DFT results

r²SCAN predicts that monoclinic Ni$_4$Ge$_3$Si(100) (P2$_1$/m) (terminated by half a layer of Ni, with Ni beneath) has an outward shift δz of outer Ni atoms with respect to mid-slab of -0.14 Å.